Simulation summary

We ran DFT (r2SCAN) on a SbP₅(001) slab (P2₁/m, no. 11) (t_film = 10.8 Å) and found that its E_vac − E_VBM is 4.99 eV.